trigonal cesium bismuth bromide by r2SCAN+rVV10 => effective mass of conduction electrons within the a–b plane 0.34 mₑ, effective electron mass in the c direction 0.74 mₑ
Al2Te3 in R3 by r2SCAN+rVV10 => effective mass of conduction electrons within the a–b plane 0.29 mₑ, effective electron mass in the c direction 0.45 mₑ